## gas-phase reaction MgCp(OtBu) → MgCp + OtBu
a collision-limit estimate on r2SCAN-D4//PBE0-D3(BJ) results
remark: not checked against measurements
maximum possible log10 k∞ at 200 °C, k∞ in s⁻¹: -23.8
maximum possible log10 k∞ at 300 °C, k∞ in s⁻¹: -16.5
maximum possible log10 k∞ at 400 °C, k∞ in s⁻¹: -11.3

## gas-phase reaction [Sc(SiH3)3]2 → 2 Sc(SiH3)3
a collision-limit estimate on r2SCAN-D4//PBE0-D3(BJ) results
remark: not checked against measurements
maximum possible log10 k∞ at 200 °C, k∞ in s⁻¹: -18.2
maximum possible log10 k∞ at 300 °C, k∞ in s⁻¹: -11.2
maximum possible log10 k∞ at 400 °C, k∞ in s⁻¹: -6.4

## the gas-phase reaction Cu(acac)(CNMe) → Cu(acac) + CNMe, CNMe: methyl isocyanide, acac: acetylacetonato
a collision-limit estimate on CCSD(T)//PBE0-D3(BJ) results
remark: not checked against measurements
maximum possible log10 k∞ at 200 °C, k∞ in s⁻¹: -2.0
maximum possible log10 k∞ at 300 °C, k∞ in s⁻¹: 1.4
maximum possible log10 k∞ at 400 °C, k∞ in s⁻¹: 3.7

## gas-phase reaction Cr(CO)5(PH3) → Cr(CO)5 + PH3
a collision-limit estimate on CCSD(T)//PBE0-D3(BJ) results
remark: not checked against measurements; the program warned about an electronic state
maximum possible log10 k∞ at 200 °C, k∞ in s⁻¹: 0.6
maximum possible log10 k∞ at 300 °C, k∞ in s⁻¹: 3.6
maximum possible log10 k∞ at 400 °C, k∞ in s⁻¹: 5.7